* Ta–O scission in Ta2O5 by NH2OH(aq) (attacking atom: O, cluster model: TaO(OH)2-OTaO(OH)2), 3 added explicit waters, c(etchant) = 1 mol/L, via initial addition of the new group to the metal: r²SCAN-D4/SMD//B3LYP-D4 (remark: this method missed its lab check; includes the metal's uptake of water; the metal may hold too few waters; forms with a further bridge, which can be much lower, were left out) Gibbs energy of the product complex relative to the separated reactants (25 °C) -37.0 kJ/mol
* the aqueous cleavage of the In-O bond of In(OH)2(H2O)-OIn(OH)2(H2O) (a cluster model of In2O3) by H2O2 (keeping its O-O bond), 3 further explicit waters, etchant at 1 mol/L, a path on which the metal first binds the new group: r²SCAN-D4/SMD//B3LYP-D4 (remark: this method missed its lab check; includes the metal's uptake of water; the metal may hold too few waters; forms with a further bridge, which can be much lower, were left out) Gibbs energy of the product complex relative to the separated reactants (25 °C) -24.3 kJ/mol
* Si–N bond-breaking reaction of Si(NH2)3-NHSiH3 (a cluster representing silicon nitride) with HF and acetic acid in water, reactants plus 3 explicit H2O, preformed etchant complex conc. 1 M, associative mechanism: ωB97M-V/SMD//B3LYP-D4 (remark: this method missed its lab check) Gibbs energy of the product complex relative to the separated reactants (25 °C) -95.1 kJ/mol
* aqueous cleavage of the Si-O bond of SiF3-OB(OH)3⁻ (a cluster model of borosilicate glass) by water, associative pathway in pure water, 3 extra explicit H2O: PBE0-D3(BJ)/SMD//B3LYP-D4 (remark: this method missed its lab check) Gibbs energy of the product complex relative to the separated reactants (25 °C) -0.1 kJ/mol
* Si-Si bond cleavage in SiH2(OH)-SiH3 (a cluster model of silicon) by OH⁻ in aqueous solution, plus 3 explicit H2O, etchant conc. 1 M, proceeding associatively: r²SCAN-D4/SMD//B3LYP-D4 (remark: this method missed its lab check) Gibbs energy of the product complex relative to the separated reactants (25 °C) -110.3 kJ/mol
* aqueous cleavage of the Si-F bond of Si(OSiH3)(OH)2-F (a cluster model of fluorinated SiO2) by acid hydrolysis with H3O⁺, plus 3 explicit H2O, etchant conc. 1 M, proceeding associatively: ωB97M-V/SMD//B3LYP-D4 (remark: this method missed its lab check; probably too high, as the hydronium must stay beside the bond) Gibbs energy of the product complex relative to the separated reactants (25 °C) 65.4 kJ/mol
* reaction in water of the NH2O⁻ anion with the silicon nitride model compound Si(NH2)3-NH2 to break the Si–N bond, plus 3 explicit H2O, etchant conc. 1 M, proceeding associatively: r²SCAN-D4/SMD//B3LYP-D4 (remark: this method missed its lab check) Gibbs energy of the product complex relative to the separated reactants (25 °C) -20.7 kJ/mol
* Si–Sn bond cleavage in SiH3-SnH3 (a cluster model of SiGeSn) by HF2⁻ in aqueous solution, plus 3 explicit H2O, etchant conc. 1 M, proceeding associatively: PBE0-D3(BJ)/SMD//B3LYP-D4 (remark: this method missed its lab check) Gibbs energy of the product complex relative to the separated reactants (25 °C) -30.7 kJ/mol